V2CuAl (space group P4/mmm)
functional: PET-OMat-S (machine-learned potential)
incompressibility: 151 GPa

Si₃GeN₄O₂ (space group P1, no. 1)
functional: PBEsol
volume per atom: 12 Å^3/atom

niobium molybdenum sulfide Nb₃MoS₈ (space group R3m, no. 160)
functional: rVV10
density of states within about 0.4 eV of the Fermi energy: 0.668 states/eV per atom

In₃YSb₂Te₆ (space group Cm, no. 8)
functional: PBEsol
remark: without LO-TO splitting
highest phonon wavenumber at q = 0 (without LO–TO splitting): 160 cm^-1

rubidium barium arsenide RbBaAs (space group F4̄3m, no. 216), keeping the RbBaP lattice
functional: r2SCAN
calculated E_gap: 1.2 eV

indium gallium aluminum nitride InGaAlN₃ (space group Cm, no. 8)
functional: SevenNet-0 (machine-learned potential)
volume per atom: 13 Å^3/atom

YGe₂TaO₈ (space group I4̄m2, no. 119)
functional: vdW-DF-cx
E_f: -2.5 eV per atom

Sr-Ca-Pt-Zn compound SrCaPt₃Zn (space group R3m, no. 160), pressurized to 5 GPa
functional: r2SCAN
calculated E_gap: 0.0 eV

cesium sodium mercury phosphide Cs₂Na₂HgP₂ (space group R3̄m, no. 166)
functional: HSE06
calculated E_gap: 1.5 eV

sodium lithium lutetium sulfide Na₂LiLu₃S₆ (space group C2/m, no. 12)
functional: r2SCAN
remark: doubtful
electron effective mass m*: 0.49 m₀

CsRbTeF₆ (space group P3, no. 143), +1% biaxial strain parallel to (0001)
functional: PBEsol+D3(BJ)
calculated E_gap: 4.8 eV

Nb₂CSTe (space group Cm, no. 8)
functional: vdW-DF2
volume per atom: 20 Å^3/atom